When TiRh4Zn2Al in P4/mmm is calculated with r2SCAN meta-GGA, the a-axis lattice constant is 4.236 Å, the lattice constant c is 6.038 Å, the density ρ is 9.459 g/cm^3, the mean nearest-neighbour (NN) spacing is 2.593 Å and the average distance d_avg from Zn to the 8 nearest atoms is 2.601 Å.

We ran PBEsol+DMFT on MgNbCo2 in Fm-3m and found that its largest long-lived d-shell local moment in the paramagnetic state is 0.391 Bohr magnetons, its largest instantaneous d-electron local moment is 1.754 Bohr magnetons and its quasiparticle mass enhancement is 1.700.